With a learned potential, on a structure that it relaxed and DFT didn't, we obtain for PTi3 (space group P42/n) (partner: sapphire(0001)) an interfacial adhesion work W_adh with α-alumina (0001) (MLIP energies and relaxed geometry, without DFT relaxation) of 1.62 J/m², a ratio of work of adhesion on sapphire(0001) to work of cohesion (computed and relaxed with a machine-learning potential, not DFT) of 0.35 and an interfacial energy with sapphire(0001) (MLIP, on the MLIP-relaxed structure, no DFT relaxation) of 2.67 J/m². With a learned potential, on a structure that it relaxed and DFT didn't, we obtain for B2 ScAl (space group Pm-3m) (partner: sapphire(0001), face: (1 1 1)) an interfacial adhesion work W_adh with α-alumina (0001) (MLIP energies and relaxed geometry, without DFT relaxation) of 2.89 J/m² and a ratio of work of adhesion on sapphire(0001) to work of cohesion (computed and relaxed with a machine-learning potential, not DFT) of 0.81.